{"formula": "Zn-ZIF with CN at the 2-position and H at the 4- and 5-positions of the linker", "xc": "PBE-D4", "stiffness under even strain [GPa]": 6.49, "static permittivity": 2.62, "largest sphere that fits [Å]": 9.75}
{"formula": "SiGeO4 zeolite TON with 12 bridging CF2 groups", "xc": "PBE-D4", "stiffness under even strain [GPa]": 31.3, "static permittivity": 4.41, "density [g/cm³]": 2.75}
{"formula": "chabazite-type SiO2 with 4 bridging CF2 groups", "xc": "r²SCAN-D4", "stiffness under even strain [GPa]": 34.1, "density [g/cm³]": 1.88}
{"formula": "CHA-type SiO2 with 1 S bridges", "xc": "The DFT code (rVV10)", "stiffness under even strain [GPa]": 38.7, "static permittivity": 3.06, "binding of H2O [kJ/mol]": 41.1}
{"formula": "Zn-ZIF with CH3 at the 2-position and H at the 4- and 5-positions of the linker", "xc": "PBE-D3", "stiffness under even strain [GPa]": 8.52, "static permittivity": 2.08, "density [g/cm³]": 0.912}
{"formula": "ITW-type SiO2 with 0 CH2 bridges", "xc": "The DFT code (rVV10)", "stiffness under even strain [GPa]": 14.8, "static permittivity": 3.42, "binding of H2O [kJ/mol]": 42.2}
{"formula": "ZIF built from Zn nodes and linkers having F in position 2 and Cl in positions 4 and 5", "xc": "r²SCAN-D4", "stiffness under even strain [GPa]": 6.63, "largest sphere that fits [Å]": 8.29}
{"formula": "Be ZIF with Br at position 2 and H at 4 and 5", "xc": "PBE-D4", "stiffness under even strain [GPa]": 16.0, "static permittivity": 2.34, "largest sphere that fits [Å]": 8.77}